trigonal Al₃Ni₂ (P3̄m1, No. 164), Arᵢ diffusion by RPBE on rescaled r²SCAN geometries (remark: not checked against measurements; reaching this path from the most stable site may cost more) => diffusion barrier in the (001) plane without zero-point correction 1.00 eV, activation energy for migration in the (001) plane including r2SCAN zero-point energy 0.99 eV
orthorhombic NiSi (Pnma, No. 62), Pᵢ diffusion, at rest P takes a site of Si and pushes that atom out by PBEsol on rescaled r²SCAN geometries (remark: not checked against measurements; the lowest interstitial has a host atom off its site, which may take a high barrier to reach; in the undisturbed crystal it would dissolve less, bind to vacancies much more strongly and perhaps move faster; reaching this path from the most stable site may cost more) => diffusion barrier in the (001) plane without zero-point correction 1.78 eV, activation energy for migration in the (001) plane including r2SCAN zero-point energy 1.76 eV